First-principles data

| Compound | Space group | System | Method | Remark | Solute-vacancy binding energy (positive if they attract) [eV] |
|---|---|---|---|---|---|
| Nb4N3 | I4/mmm | Ge migration by the vacancy mechanism, on Nb's site, paired with a vacancy of Nb | optB86b-vdW on r2SCAN geometries | not checked against measurements | 0.30 |
| cubic ruthenium monosilicide | Pm$\bar{3}$m | potassium diffusion by exchange with a vacancy, on the Si sublattice, in a pair with one Si vacancy | RPBE on r2SCAN geometries | not checked against measurements; may not be converged with the cell's size | -0.34 |
| cubic niobium carbide | Fm$\bar{3}$m | iridium diffusion by exchange with a vacancy, on the Nb sublattice, in a pair with one Nb vacancy | RPBE on r2SCAN geometries | not checked against measurements; the ideal crystal is unstable in this method | 0.28 |
| Mo2C | Pbcn | Ta migration by the vacancy mechanism, on Mo's site, paired with a vacancy of Mo, axes a < c < b | PBEsol on r2SCAN geometries | not checked against measurements | 0.02 |
| cubic nickel monoaluminide | Pm$\bar{3}$m | potassium diffusion by exchange with a vacancy, on the Al sublattice, in a pair with one Al vacancy | RPBE on r2SCAN geometries | not checked against measurements; in the lowest pair an atom of Ni has filled the Al vacancy and left its own site empty | 0.98 |
| cubic purple plague | Fm$\bar{3}$m | tungsten diffusion by exchange with a vacancy, on the Al sublattice, in a pair with one Al vacancy | optB86b-vdW on r2SCAN geometries | not checked against measurements | 0.91 |
| orthorhombic titanium disilicide | Cmcm | tin diffusion by exchange with a vacancy, Si-site substitution plus Si vacancy, a < c < b cell convention | RPBE on r2SCAN geometries | not checked against measurements | 0.31 |
| cubic hafnium carbide | Fm$\bar{3}$m | ruthenium diffusion by exchange with a vacancy, on the C sublattice, in a pair with one C vacancy | RPBE on r2SCAN geometries | not checked against measurements | 0.53 |
| cubic platinum dialuminide | Fm$\bar{3}$m | copper diffusion by exchange with a vacancy, on the Al sublattice, in a pair with one Al vacancy | RPBE on r2SCAN geometries | not checked against measurements | -0.02 |
| hexagonal tungsten carbide | P$\bar{6}$m2 | gallium diffusion by exchange with a vacancy, on the W sublattice, in a pair with one W vacancy | r2SCAN meta-GGA | not checked against measurements | 0.70 |
| hexagonal vanadium nitride | P$\bar{6}$m2 | potassium diffusion by exchange with a vacancy, substituting for V, as a complex with a vacant V site | RPBE on r2SCAN geometries | not checked against measurements; a structure wasn't relaxed in its final electronic state | 1.18 |
| hexagonal tantalum diboride | P6/mmm | zirconium diffusion by exchange with a vacancy, on the Ta sublattice, in a pair with one Ta vacancy | r2SCAN meta-GGA | not checked against measurements; the ideal crystal is unstable in this method | 0.00 |
| tetragonal iridium oxide | P4$_2$/mnm | molybdenum diffusion by exchange with a vacancy, on the Ir sublattice, in a pair with one Ir vacancy | PBEsol on r2SCAN geometries | not checked against measurements | 1.60 |
| tetragonal tungsten disilicide | I4/mmm | rhodium diffusion by exchange with a vacancy, on the W sublattice, in a pair with one W vacancy | r2SCAN meta-GGA | not checked against measurements; may not be converged with the cell's size | 0.22 |
| hexagonal titanium | P6$_3$/mmc | ruthenium diffusion by exchange with a vacancy, on the Ti sublattice, in a pair with one Ti vacancy | PBEsol on r2SCAN geometries | not checked against measurements | 0.27 |
| orthorhombic molybdenum mononitride | Pnma | zirconium diffusion by exchange with a vacancy, replacing molybdenum, paired with a molybdenum vacancy, with b < c < a | PBEsol on r2SCAN geometries | not checked against measurements; the perfect host can distort, which makes this less sure; a structure wasn't relaxed in its final electronic state | 0.47 |
| cubic tantalum | Im$\bar{3}$m | calcium diffusion by exchange with a vacancy, on the Ta sublattice, in a pair with one Ta vacancy | optB86b-vdW on r2SCAN geometries | not checked against measurements; may not be converged with the cell's size | 1.07 |
| cubic RuTi | Pm$\bar{3}$m | rhenium diffusion by exchange with a vacancy, on the Ti sublattice, in a pair with one Ti vacancy | RPBE on r2SCAN geometries | not checked against measurements; may not be converged with the cell's size | 0.29 |
| NbN | P-6m2 | Li migration by the vacancy mechanism, on Nb's site, paired with a vacancy of Nb | RPBE on r2SCAN geometries | not checked against measurements | 0.55 |
| ZrN | Fm-3m | Hf migration by the vacancy mechanism, on Zr's site, paired with a vacancy of Zr | r2SCAN meta-GGA | not checked against measurements | 0.06 |
| ScAl | Pm-3m | Ni migration by the vacancy mechanism, on Al's site, paired with a vacancy of Al | RPBE on r2SCAN geometries | not checked against measurements | 0.14 |